{"compound": "Ge_2Si≡Ge• centre near the interface of SiO2 on relaxed Si0.25Ge0.75(001)", "system": "0.5 Å into the Si0.25Ge0.75 from interface 2, total charge 0, reaction: Ge-H + H2O → Ge-OH + H2", "method": "r2SCAN meta-GGA", "remark": "one path at one site in one model; the products have a lower arrangement; not checked against measurements", "EFS relative to isolated neutral passivated site + H2O(g) [eV]": 0.75}
{"compound": "silicon dangling bond with two Si neighbors and one O neighbor, near the interface between Si(001) and Al2O3", "system": "0.6 Å into the Si from interface 2, the lower (001) face of Si against Al2O3, total charge 0, reaction: Si-F + H2O → Si-OH + HF", "method": "HSE06 hybrid DFT", "remark": "one path at one site in one model; an end point may not be fully relaxed; the path dips below its end; not checked against measurements", "EFS relative to isolated neutral passivated site + H2O(g) [eV]": 0.64}